Simulation summary

Formula  Space group  Case  Method  Remark  Result
AlGa2B2N5  Imm2  +3.6% shear strain between [010] and [001]  PBEsol  doubtful  mean electron effective mass 0.42 electron masses
Mn5WSc4  P4/mmm  spins alternating (100) planes  HSE06  -  calculated band gap 0.00 eV
Co7Ag  Fm-3m  -  MACE-MPA-0 (machine-learned potential)  -  volume 11.8 Å³ per atom
wurtzite-derived Mg2PN3  -  +1.5% uniaxial strain along [001], other dimensions held  HSE06  -  onset of strong absorption (10 per μm) 6.387 eV; reflectance at 589 nm 10.26 %; refractive index at 589 nm 1.942; extinction coefficient at 589 nm 0.000; refractive index at 193 nm 2.532; extinction coefficient at 193 nm 0.162
Mn3Si  Pm-3m  -  PBEsol  -  density of states within about 0.2 eV of the Fermi level 1.014 states/eV per atom; mean Fermi velocity 1.990 10⁵ m/s; spin polarisation near the Fermi level 64.01 %; shear modulus (Hill average) 75.82 GPa; Young's modulus (Hill average) 205.4 GPa; elastic constant C11 265.7 GPa
NaClF  I4/mmm  +0.8% biaxial strain in the (110) plane  HSE06  -  calculated smallest direct gap 3.815 eV; energy relative to the unstrained cell 0.067 meV/atom; mean in-plane stress, positive in tension 0.301 GPa
Rb2PdH6  Fm-3m  +0.5% biaxial strain in the (001) plane  vdW-DF-C09  doubtful  hole mass (harmonic mean over directions) 2.469 m_e
Tl2BaSe2O8  R-3m  +3.6% shear strain between [0001] and [11-20]  r2SCAN  -  energy relative to the unstrained cell 0.982 meV/atom; shear stress 0.508 GPa
AlInTi2  P4/mmm  -  PBEsol  without LO-TO splitting  highest zone-center phonon frequency 326 cm⁻¹
Ru5Mo  Cmmm  -  r2SCAN  -  volume 13.9 Å³ per atom
TlRhS2  R3m  -  HSE06  -  mean electron effective mass 0.40 electron masses
Mg3MoN3  Cmcm  -  PET-OMAD-S (machine-learned potential)  -  volume 11.9 Å³ per atom
Al2CoNi2FeMn2  P-4m2  -  TM  -  density of states within about 0.2 eV of the Fermi level 0.409 states/eV per atom; spin polarisation near the Fermi level 97.67 %; largest spin moment on one atom 2.970 μB
Mg4HgTe5  R3m  -  PBEsol  -  density 4.619 g/cm³; mean distance to the nearest neighbour 2.793 Å; lattice constant a 4.573 Å; lattice constant c 55.73 Å; mean distance from the Mg site to its 4 nearest neighbours 2.791 Å
NbVO5  P4/nmm  +1.5% uniaxial strain along [100]  r2SCAN+rVV10  doubtful  mean electron effective mass 1.53 electron masses
WRu4NiAl2  R-3m  -  r2SCAN  -  density 10.82 g/cm³; mean distance to the nearest neighbour 2.552 Å; lattice constant a 4.251 Å; lattice constant c 20.62 Å; mean distance from the W site to its 14 nearest neighbours 2.781 Å